| crystal | space group | theory | lattice constant a [Å] | lattice constant c [Å] | density [g/cm³] | mean distance to the nearest neighbour [Å] | mean distance from Ir to its 12 nearest neighbours [Å] |
|---|---|---|---|---|---|---|---|
| Ir3Co2 | I4/mmm | GGA-PBEsol | 2.645 | 17.97 | 18.34 | 2.569 | 2.622 |